Task: estimate the GGA-PBEsol result for Cs<sub>2</sub>RbYF<sub>6</sub> (Fm-3m).
Answer: theoretical band gap 6.53 eV

Task: estimate the GGA-PBE result for Ga<sub>7</sub>As<sub>3</sub>PSb<sub>3</sub> (P1).
Answer: volume per atom 25.8 Å^3/atom

Task: estimate the GGA-PBE result for SrCaRu<sub>2</sub>O<sub>6</sub> (Amm2).
Answer: theoretical band gap 0.00 eV

Task: estimate the MACE-MPA-0 (machine-learned potential) result for layered Li<sub>2</sub>MnO<sub>3</sub> (+3% biaxial strain in the (001) plane, other dimensions held).
Answer: energy relative to the unstrained structure 16.70 meV per atom and mean in-plane normal stress in the tension-positive convention 9.488 GPa

Q: What does DFT-LDA give for La<sub>2</sub>MnSb<sub>4</sub> (P-4m2) (+1.8% shear strain between [100] and [001])?
A: The density of electronic states g(E) within roughly 0.4 eV on either side of the Fermi level is 0.455 states/eV per atom and the maximum local spin moment is 3.578 μ_B.

Task: estimate the PW91 result for HgAs<sub>2</sub>O<sub>6</sub> (P-31m) (+0.75% biaxial strain in the (0001) plane).
Answer: theoretical band gap 0.73 eV

Q: What does GGA-PBEsol give for AgCuAl<sub>2</sub> (P4mm) (+3% uniaxial strain along [100], other dimensions held)?
A: The average nearest-neighbor distance ⟨d<sub>NN</sub>⟩ is 2.674 Å, the minimum first-shell distance around Ag is 2.768 Å and the d<sub>max</sub> from Ag to its first coordination shell is 2.885 Å.

Task: estimate the SCAN result for KMoS<sub>2</sub> (P-1) (remark: doubtful).
Answer: directional harmonic mean hole mass ⟨1/m<sub>h</sub>*⟩⁻¹ 2.581 m_e

Task: estimate the GGA-PBEsol result for Be<sub>2</sub>MgZn<sub>2</sub>O<sub>5</sub> (Cm) (+1.5% biaxial strain in the (001) plane).
Answer: energy relative to the unstrained structure 2.233 meV per atom and mean in-plane normal stress in the tension-positive convention 2.555 GPa

Q: What does GGA-PBEsol give for Co<sub>3</sub>Cu<sub>3</sub>Sn<sub>2</sub> (Amm2) (-1.5% biaxial strain in the (001) plane)?
A: The density of electronic states g(E) within roughly 0.2 eV on either side of the Fermi level is 0.904 states/eV per atom, the near-E<sub>F</sub> spin polarization is -41.14 %, the maximum local spin moment is 0.889 μ_B, the energy relative to the unstrained structure is 5.182 meV per atom and the mean in-plane normal stress in the tension-positive convention is -4.270 GPa.

Task: estimate the GGA-PBE result for a nanosheet of Sb<sub>2</sub>S<sub>3</sub> (+4.8% uniaxial strain along a shortest lattice vector).
Answer: EA 5.51 eV

Task: estimate the MACE-MPA-0 (machine-learned potential) result for Co<sub>3</sub>Ni<sub>4</sub>Sn<sub>4</sub> (P3m1).
Answer: ΔH<sub>f</sub> -0.05 eV/atom